DFT results

Task: estimate the HSE06 on r2SCAN geometries result for a Ga atom (neighbours O at 1.86, 1.88, 1.94 and 2.30 Å; nearest metal Ga at 2.97 Å; 1.69 Å from the defect) with the most spin in its sphere at an O vacancy with one H 2.7 Å away (charge 0; as H on metal; the missing O was bonded to 1 In, 1 Ga and 2 Zn; the metals nearest to the vacant site are Ga at 1.7 Å, In at 2.0 Å, Zn at 2.8 Å, Zn at 3.0 Å and Zn at 3.0 Å) in amorphous mixed oxide of indium, gallium and zinc in the atomic proportions 3:1:2 (remark: not checked against measurements; a learned potential made the glass; it may ionize in a larger cell; this method's Ga and In couplings were 30 to 70% too small in two measured radicals; the isotropic part lacks core polarization; this form is never the stable one in HSE06).
Answer: isotropic ⁶⁹Ga hyperfine coupling 1869 MHz, principal ⁶⁹Ga hyperfine value (smallest in size) 1802 MHz, principal ⁶⁹Ga hyperfine value (middle in size) 1803 MHz and principal ⁶⁹Ga hyperfine value (largest in size) 2001 MHz

Task: estimate the LAK on r2SCAN geometries result for a Ga atom (neighbours O at 1.82, 1.85 and 1.86 Å; nearest metal Ga at 3.04 Å; 1.83 Å from the defect) with the most spin in its sphere at an O vacancy with one H 3.6 Å away (charge 0; as H on metal; the missing O was bonded to 1 Ga and 3 Zn; the metals nearest to the vacant site are Zn at 1.4 Å, Ga at 1.8 Å, Ga at 3.2 Å, Zn at 3.4 Å and Ga at 3.6 Å) in amorphous mixed oxide of indium, gallium and zinc in the atomic proportions 1:3:2 (remark: not checked against measurements; a learned potential made the glass; the isotropic part lacks core polarization; this form is never the stable one in HSE06).
Answer: isotropic ⁶⁹Ga hyperfine coupling 1587 MHz, principal ⁶⁹Ga hyperfine value (smallest in size) 1516 MHz, principal ⁶⁹Ga hyperfine value (middle in size) 1520 MHz and principal ⁶⁹Ga hyperfine value (largest in size) 1725 MHz

Q: What does LAK on r2SCAN geometries give for the metal with the most spin at an O vacancy holding one H (charge 0; with one electron trapped on metals) in amorphous In-Ga-Zn oxide (In:Ga:Zn = 1:2:1) (remark: not checked against measurements; a learned potential made the glass; the isotropic part lacks core polarization; such forms are almost never the stable ones; some sites may ionize in a larger cell; some sites have a separate and much higher structure than the next lower charge's)?
A: The isotropic ⁶⁹Ga hyperfine coupling (mean over 11 sites where that is Ga) is 2386 MHz, the isotropic ⁶⁹Ga hyperfine coupling (lowest of 11 sites where that is Ga) is 1129 MHz, the isotropic ⁶⁹Ga hyperfine coupling (highest of 11 sites where that is Ga) is 4148 MHz, the scatter (1σ) of the isotropic ⁶⁹Ga hyperfine coupling (over 11 sites where that is Ga) is 1055 MHz, the isotropic ⁶⁹Ga hyperfine coupling (mean over the 7 sites where it's bonded to 3 O) is 2156 MHz and the isotropic ⁶⁹Ga hyperfine coupling (mean over the 3 sites where it's bonded to 3 O and 1 H) is 2595 MHz.

Task: estimate the r2SCAN result for a Ga atom (neighbours O at 1.80, 1.84, 1.87 and 1.90 Å; nearest metal In at 3.04 Å; 4.0 Å from the defect) at an O vacancy with one H 2.3 Å away (charge 0; as H on metal; the missing O was bonded to 2 In and 1 Ga; the metals nearest to the vacant site are Ga at 1.6 Å, In at 1.9 Å, In at 3.3 Å, In at 3.4 Å and Ga at 3.6 Å) in amorphous In-Ga-Zn oxide (In:Ga:Zn = 2:3:1) (remark: not checked against measurements; a learned potential made the glass; this method's Ga and In couplings were 30 to 70% too small in two measured radicals; the isotropic part lacks core polarization; this form is never the stable one in HSE06).
Answer: isotropic ⁶⁹Ga hyperfine coupling 45.6 MHz, principal ⁶⁹Ga hyperfine value (smallest in size) 43.7 MHz, principal ⁶⁹Ga hyperfine value (middle in size) 43.9 MHz and principal ⁶⁹Ga hyperfine value (largest in size) 49.1 MHz

Task: estimate the r2SCAN result for a Ga atom (neighbours O at 1.85, 1.88, 1.98 and 2.16 Å; H at 1.62 Å; nearest metal Ga at 2.83 Å; 1.62 Å from the defect) at an O vacancy holding one H (charge 0; as H on metal; the missing O was bonded to 3 Ga and 1 Zn; nearest metals Ga at 1.6 Å, Ga at 1.9 Å, Ga at 2.0 Å, Zn at 2.6 Å and Ga at 3.5 Å) in amorphous Ga-Zn-O with Ga:Zn = 5:1 (remark: not checked against measurements; a learned potential made the glass; this method's Ga and In couplings were 30 to 70% too small in two measured radicals; the isotropic part lacks core polarization; this form is never the stable one in HSE06).
Answer: isotropic ⁶⁹Ga hyperfine coupling 438 MHz, principal ⁶⁹Ga hyperfine value (smallest in size) 417 MHz, principal ⁶⁹Ga hyperfine value (middle in size) 418 MHz and principal ⁶⁹Ga hyperfine value (largest in size) 479 MHz

Task: estimate the LAK on r2SCAN geometries result for a Ga atom (neighbours O at 1.85, 1.88 and 1.89 Å; H at 1.60 Å; nearest metal In at 3.04 Å; 1.6 Å from the defect) at an O vacancy holding one H (charge 0; as H on metal; the missing O was bonded to 2 Ga and 1 Zn; nearest metals Ga at 1.8 Å, Ga at 1.9 Å, Zn at 2.1 Å, Zn at 3.5 Å and In at 3.7 Å) in amorphous mixed oxide of indium, gallium and zinc in the atomic proportions 1:4:1 (remark: not checked against measurements; a learned potential made the glass; it may ionize in a larger cell; the isotropic part lacks core polarization; this form is never the stable one in HSE06).
Answer: isotropic ⁶⁹Ga hyperfine coupling 1322 MHz, principal ⁶⁹Ga hyperfine value (smallest in size) 1290 MHz, principal ⁶⁹Ga hyperfine value (middle in size) 1291 MHz and principal ⁶⁹Ga hyperfine value (largest in size) 1385 MHz

Q: What does HSE06 on r2SCAN geometries give for the metal with the most spin at an O vacancy (charge +1) in amorphous In-Ga-O with In:Ga = 3:1 (remark: not checked against measurements; a learned potential made the glass; this method's Ga and In couplings were 30 to 70% too small in two measured radicals; the isotropic part lacks core polarization; such forms are almost never the stable ones; some sites may ionize in a larger cell)?
A: The isotropic ⁶⁹Ga hyperfine coupling (mean over 10 sites where that is Ga) is 1609 MHz, the isotropic ⁶⁹Ga hyperfine coupling (lowest of 10 sites where that is Ga) is 977 MHz, the isotropic ⁶⁹Ga hyperfine coupling (highest of 10 sites where that is Ga) is 2331 MHz and the scatter (1σ) of the isotropic ⁶⁹Ga hyperfine coupling (over 10 sites where that is Ga) is 448 MHz.

Q: What does r2SCAN give for a Ga atom (neighbours O at 1.81, 1.85, 1.86 and 1.86 Å; nearest metal Ga at 2.76 Å; 4.61 Å from the defect) at an O vacancy holding one H (charge 0; as H on metal; the missing O was bonded to 3 Ga; nearest metals Ga at 1.7 Å, Ga at 2.5 Å, Ga at 2.7 Å, Ga at 3.2 Å and Ga at 3.7 Å) in amorphous Ga2O3 (remark: not checked against measurements; a learned potential made the glass; this method's Ga and In couplings were 30 to 70% too small in two measured radicals; the isotropic part lacks core polarization; this form is never the stable one in HSE06)?
A: The isotropic ⁶⁹Ga hyperfine coupling is 38.9 MHz, the principal ⁶⁹Ga hyperfine value (smallest in size) is 36.8 MHz, the principal ⁶⁹Ga hyperfine value (middle in size) is 37.0 MHz and the principal ⁶⁹Ga hyperfine value (largest in size) is 42.8 MHz.

Task: estimate the r2SCAN result for a Ga atom (neighbours O at 1.82, 1.85 and 1.91 Å; H at 1.60 Å; nearest metal In at 2.94 Å; 1.6 Å from the defect) at an O vacancy holding one H (charge 0; as H on metal; the missing O was bonded to 1 In and 2 Ga; nearest metals Ga at 2.0 Å, Ga at 2.3 Å, In at 2.4 Å, In at 2.7 Å and In at 3.5 Å) in amorphous In-Ga-O with In:Ga = 1:1 (remark: not checked against measurements; a learned potential made the glass; this method's Ga and In couplings were 30 to 70% too small in two measured radicals; the isotropic part lacks core polarization; this form is never the stable one in HSE06).
Answer: isotropic ⁶⁹Ga hyperfine coupling 136 MHz, principal ⁶⁹Ga hyperfine value (smallest in size) 128 MHz, principal ⁶⁹Ga hyperfine value (middle in size) 128 MHz and principal ⁶⁹Ga hyperfine value (largest in size) 151 MHz

Q: What does r2SCAN give for a Ga atom (neighbours O at 1.86, 1.87, 1.93, 1.95 and 2.17 Å; nearest metal Ga at 2.86 Å; 4.17 Å from the defect) at an O vacancy with one H 2.1 Å away (charge 0; as H on metal; the missing O was bonded to 3 Ga; the metals nearest to the vacant site are Ga at 1.7 Å, Ga at 2.2 Å, Ga at 2.4 Å, Ga at 3.2 Å and Ga at 3.4 Å) in amorphous In-Ga-O with In:Ga = 1:5 (remark: not checked against measurements; a learned potential made the glass; this method's Ga and In couplings were 30 to 70% too small in two measured radicals; the isotropic part lacks core polarization; this form is never the stable one in HSE06)?
A: The isotropic ⁶⁹Ga hyperfine coupling is 45.4 MHz, the principal ⁶⁹Ga hyperfine value (smallest in size) is 43.7 MHz, the principal ⁶⁹Ga hyperfine value (middle in size) is 44.4 MHz and the principal ⁶⁹Ga hyperfine value (largest in size) is 48.1 MHz.

Task: estimate the LAK on r2SCAN geometries result for a Ga atom (neighbours O at 1.87, 1.88 and 1.90 Å; H at 1.73 Å; nearest metal Ga at 2.91 Å; 1.66 Å from the defect) at an O vacancy holding one H (charge 0; as H on metal; the missing O was bonded to 2 Ga and 1 Zn; nearest metals Ga at 1.7 Å, Ga at 1.8 Å, Zn at 2.0 Å, Zn at 3.8 Å and In at 3.8 Å) in non-crystalline InGaZnO₄ (remark: not checked against measurements; a learned potential made the glass; it may ionize in a larger cell; the isotropic part lacks core polarization; this form is never the stable one in HSE06).
Answer: isotropic ⁶⁹Ga hyperfine coupling 75.0 MHz, principal ⁶⁹Ga hyperfine value (smallest in size) 50.0 MHz, principal ⁶⁹Ga hyperfine value (middle in size) 52.0 MHz and principal ⁶⁹Ga hyperfine value (largest in size) 122 MHz